Calculated properties

Hf-substituted perovskite SrTiO3 (1 Hf on Ti sites per 4 formula units), (001) epilayer with 0% strain along both in-plane directions, space group P1, referred to pseudocubic axes a ≤ b, monodomain, constant strain, 0 K by PBEsol (remark: the same calculation in r2SCAN+rVV10 missed its lab check; for one orientation of the dopants; the cell is polar, so this may be a frozen ferroelectric's response; omits the quantum motion that keeps real SrTiO3 non-polar) → lowest principal static permittivity 51.5, middle principal static permittivity 76.6, highest principal static permittivity 95.4
an extra La atom in amorphous silicon oxycarbide with 9% C and no H, mean over cells' lowest sites by HSE06 on r2SCAN geometries (remark: not checked against measurements; the glass is a bond-switching model) → transition level above valence band (+1/0) 4.67 eV
dissociation of gaseous TiCl3(OH)⁺ into TiCl2(OH) and Cl⁺ by ωB97M-V//ωB97X-D3(BJ) (remark: not checked against measurements) → dissociation energy at 0 K 5.75 eV
the third intermediate in the aqueous cleavage of the Si-O bond of SiF3-OSi(OH)F2 (a cluster model of SiO2) by OH⁻, 3 further explicit waters, etchant at 1 mol/L, associative path; at this point: adduct by B3LYP-D4/C-PCM → Si-O distance (bond to the leaving group) 1.743 Å
bare Mo(110), reaction MoCl5 → MoCl4* + Cl* at a full inhibitor layer of C6H6 (bound by C6H6 → C6H5* + ½ H2; 2.6 per nm²), 1.54 nm² cell by r2SCAN+rVV10 (remark: not checked against measurements; other bonds change too; the inhibitors move aside, over an unknown barrier) → reaction energy (from the separated reactants to the adsorbed products) -3.60 eV
Pt13In9 (space group No. 12), r2SCAN-relaxed structure, b < c < a by r2SCAN+SOC → mean Fermi velocity 4.75 ×10⁵ m/s
amorphous oxide with a metal composition of In:Ga:Zn = 5:1:3, O atom (bonded to 2 In, 1 Ga and 1 Zn; 2.91 Å from the defect) at an O vacancy holding two H (charge +2; as one H on metal and a hydroxyl; the missing O was bonded to 2 In and 1 Zn; nearest metals In at 2.0 Å, In at 2.1 Å, Zn at 2.3 Å, In at 3.2 Å and Zn at 3.3 Å) by LAK on r2SCAN geometries (remark: such values missed their lab check; a learned potential made the glass) → quadrupole coupling C_Q of ¹⁷O -1.04 MHz
dissociation of adsorbed SiH4 into adsorbed SiH3 and H on Cl-precovered Rh(111) (7.0 Cl atoms per nm²), A = 1.01 nm² by harmonic transition-state theory on rev-vdW-DF2 (remark: this method missed its lab check on clean surfaces' barriers) → log10 of the reaction probability per collision from the gas (300 °C, if the layer doesn't block it) 0.0
NH2⁻ formation from gaseous ReO(NH2) by electron-induced ion-pair dissociation, leaving ReO⁺ by PBE0-D3(BJ)//ωB97X-D3(BJ) (remark: not checked against measurements; a ground state's spin is unsure) → thermochemical threshold energy at 0 K 12.03 eV
gas-phase dissociative electron attachment e⁻ + B(OMe)3 → B(OMe)2 + OCH3⁻ by PBE0-D3(BJ)//ωB97X-D3(BJ) (remark: not checked against measurements) → thermochemical threshold energy at 0 K 4.11 eV
gaseous Zn(OH)(iPr-amd)⁺, doublet, cation of: (N,N'-diisopropylacetamidinato)(hydroxo)zinc by ωB97X-D3(BJ) → Zn-O distance 1.767 Å, shortest Zn-N distance (center to ligand) 2.058 Å, longest Zn-N distance (center to ligand) 2.088 Å, N-Zn-N angle 63 degrees, smallest N-Zn-O angle 137 degrees, largest N-Zn-O angle 160 degrees
RuAl (space group No. 221), substitutional Sb impurity at the Ru site by r2SCAN + defect scattering theory (remark: not checked against measurements) → residual resistivity in the dilute limit 8.26 μΩ cm per at.%